Calculated properties

gaseous AsI3, name: arsenic triiodide | G0W0@ωB97X-D3(BJ)//ωB97X-D3(BJ) | negative of the energy of occupied level 1 relative to vacuum, counted from the highest, degenerate levels grouped: 9.4 eV | negative of the energy of occupied level 2 relative to vacuum, counted from the highest, degenerate levels grouped: 9.6 eV | negative of the energy of occupied level 3 relative to vacuum, counted from the highest, degenerate levels grouped: 10.5 eV | negative of the energy of occupied level 4 relative to vacuum, counted from the highest, degenerate levels grouped: 11.9 eV | negative of the energy of occupied level 5 relative to vacuum, counted from the highest, degenerate levels grouped: 12.6 eV | negative of the energy of occupied level 6 relative to vacuum, counted from the highest, degenerate levels grouped: 18.2 eV
wurtzite GaN in P63mc, Mg on Ga's site next to Mg on Ga's site, charge -1, spin 1/2, about Cs symmetry, nucleus: Ga with 4 N at 1.92 to 1.97 Å, 4.53 Å from the atom with the most spin, mean of 2 alike | hybrid DFT (HSE06) (remark: the isotropic part lacks core polarization) | ⁶⁹Ga principal hyperfine coupling constant (smallest in magnitude): -9.69 MHz | middle principal value of A(⁶⁹Ga) by magnitude: -13.1 MHz | gallium-69 hyperfine parameter along the principal axis of strongest coupling: -13.6 MHz
SiH3N(CH3)2/Si-terminated NbSi2(10-12) with an F precoverage of 16.3 nm⁻², in-plane cell area 1.53 nm² | r2SCAN+rVV10//rev-vdW-DF2 (remark: the same calculation in rev-vdW-DF2 missed its lab check on clean surfaces; the surface itself rearranges; it may split as it lands; an adsorbed state may be short-lived; the layer has a lower arrangement that the search missed; may include a further rebuilding of the surface; it binds differently on the clean surface) | adsorption energy penalty vs. the clean surface (positive = weaker binding): 1.31 eV
MgZnO2 in Pmc21, Cl on O's site, an ordered alloy, on the 2a site with 2 Mg + 2 Zn neighbours at a mean 1.98 Å, with the pure elements as reservoirs | rev-vdW-DF2 with HSE06 band edges (remark: not converged with the cell's size; not checked against measurements) | defect formation energy at mid-gap: 1.24 eV | favoured charge state with the Fermi energy at the middle of the band gap: 1 e
reaction Sc(Me-amd)Cp2* → Sc(cyclo[CCHCHCHCH])(Me-amd)(Cp)* + H* on Al/Sc-terminated Al3Sc(111) precovered with 2.5 CH3CH(CH2)CH3 per nm², 2.03 nm² cell, Me-amd: N,N'-dimethylacetamidinate | r2SCAN+rVV10//rev-vdW-DF2 (remark: the same calculation in rev-vdW-DF2 missed its lab check on clean surfaces' barriers; any barrier to entering the layer is left out) | E_TS relative to the gas-phase reactant: 0.04 eV
threefold-coordinated Ge atom bonded to two Ge and one O, close to the SiO2/Ge(001) interface, 0.6 Å into the Ge from interface 1, total charge 0, reaction: Ge• + HCl → Ge-Cl + H | HISS (remark: one path at one site in one model; a route with other bond changes is lower; the released atom ends up bonded, not free; an end point may not be fully relaxed; may include a change elsewhere in the stack; more than one step, with one saddle converged; the path dips below its start; not checked against measurements) | E_a,fwd: 1.56 eV
β-trisilicon tetranitride, nearest-neighbor O_N–Va_N pair, N sites with 3 Si ligands, mean bond length 1.73 Å, and 3 Si ligands, mean bond length 1.74 Å, net spin moment 1 μB when the charge is +1 and 0 μB when it is 0 | DFT (r2SCAN) (remark: one charge is never the lowest (negative U); this method missed its lab check) | ε(+1/0) − E_v: 1.18 eV | E_c − ε(+1/0): 3.81 eV
Ta2C in P-3m1, O trapped at a vacancy of C | DFT (r2SCAN) (remark: not checked against measurements) | base-10 logarithm of the number of vacancies per host atom needed to bind half of the oxygen atoms at 100 °C: -34.0 | base-10 logarithm of the number of vacancies per host atom needed to bind half of the oxygen atoms at 400 °C: -19.1 | base-10 logarithm of the number of vacancies per host atom needed to bind half of the oxygen atoms at 800 °C: -12.2
In-Ga-Zn oxide (amorphous, 3:1:1 metal atomic ratio), O atom (bonded to 3 In and 1 Zn at 1.96 to 2.18 Å), quenched structure 6, no defects | HSE06 on r2SCAN geometries (remark: such values missed their lab check; a learned potential made the glass) | ¹⁷O NMR quadrupolar coupling parameter C_Q: 1.85 MHz
adsorbate-free hexagonal La2O3(0001), F atom (bonded to 3 La of the surface; F-surface La 2.51 to 2.62 Å; one of 2 alike) of reacted hexafluorobutadiene (split into 3 × F (on La) and C4F3 (on La and O)), 0.83 nm⁻² coverage | r2SCAN+rVV10 (remark: other products may be lower) | vertical offset Δz from the highest non-H atom of the pre-adsorption surface: 0.7 angstrom
oxygen vacancy (V_O) in amorphous indium zinc oxide with In:Zn = 2:1 | HISS (remark: a learned potential made the glass; not checked against measurements; some of its traps are shallow in r2SCAN, and may ionise in a larger cell; leaves out sites that trap nothing; at some sites another trap is over 1 eV lower) | standard deviation over sites of the Fermi level at which charge states +2 and 0 have equal formation energy: 0.33 eV | site-to-site standard deviation of the +2/0 thermodynamic transition level, allowing any energy-lowering hop in each charge state: 0.32 eV
aqueous cleavage of the Si-O bond of Si(OH)3-OGe(OH)3 (a cluster model of SiGe's oxide) by HF2⁻ with NH4⁺, microsolvated by 3 additional H2O, c(preassociated etchant) = 1 mol/L, associative path | ωB97M-V/SMD//B3LYP-D4 (remark: this method missed its lab check) | Gibbs energy of activation at 25 °C taken as the largest increase from the reactants or any preceding minimum: 43.1 kJ/mol | log10 k (Eyring, per bond, k in s⁻¹, 25 °C, 1 M preassociated etchant): 5.2
bare GaAs(111)A-(2×2), neutral Sb atom on As's site, A = 1.66 nm² per surface cell | r2SCAN+rVV10 | mean length of the Sb atom's bonds to the host (in the second atomic layer (a fourfold site)): 2.65 Å | mean length of the Sb atom's bonds to the host (in the second atomic layer (a threefold site)): 2.62 Å | d̄_Sb-host, fourth atomic layer: 2.61 angstrom | average Sb–host bond length for Sb in the sixth atomic layer: 2.58 angstrom
V_O with added H near the a-HfO2/a-SiO2 interface, at a depth of 2.0 Å in amorphous HfO2 from interface 1 | DFT (r2SCAN) (remark: one site in one model; a metastable level in HSE06; the passivant doesn't stay bonded at the defect; a nearby site is lower; a lower state of another sort isn't counted; includes a wider rearrangement of the stack; the same calculation in HSE06 missed its lab check) | E(+3/+2) − E_V, with E_V of amorphous HfO2: 3.25 eV
the reaction TiCl4* → TiCl3* + Cl* on Al-terminated γ-TiAl(110) precovered with 17.5 Al per nm², 1.37 nm² cell | rev-vdW-DF2 (remark: DFT didn't follow the whole path) | Ti–Cl distance in the transition state, breaking bond: 2.41 angstrom | magnitude of the imaginary frequency at the transition state in the rigid-slab approximation: 32 cm⁻¹ | Bader charge on the adsorbate in the transition state (net): -1.13 e | ZPE correction to the forward barrier: -0.01 eV
Al3Zr in I4/mmm, free-standing 2.8 nm thick (001) film, D023 structure, 19 atomic layers, both faces Al-terminated and cut 2.14 Å above the next Al/Zr layer | RPBE on rescaled r2SCAN geometries (remark: this method missed its lab check on elements' work functions) | work function: 4.10 eV